First-principles data

According to DFT-r2SCAN, the cubic ScF₃(110) surface (terminated by a half-occupied layer of F over ScF) has an outward displacement of the outermost F atoms relative to the slab centre of 0.23 Å.
At the DFT-HSE06 level, a Sr-on-Ag substitution (SrAg) in chalcopyrite AgInSe₂ (remark: further charges may be stable) shows a trap level Et − Ev (+/0) of 0.92 eV and a trap depth Ec − Et (+/0) of 0.01 eV.
According to DFT-r2SCAN, the Lu–Ta complex (LuHf–TaHf) in monoclinic HfO₂ (P2₁/c, monoclinic) has a trap level Et − Ev (0/-) of 4.07 eV and a trap level Et − Ev (-/2-) of 4.55 eV.
At the r²SCAN+rVV10 level, the random-alloy phase of W₀.₈₅Pt₀.₁₅Se₂ (P6₃/mmc, hexagonal) (remark: The cell didn't keep the structure that is given, since its atoms moved up to 1.4 Å from their sites, so its values are those of a distorted form) shows an average W–Se bond length of 2.54 Å and an average Pt–Se bond length of 2.68 Å.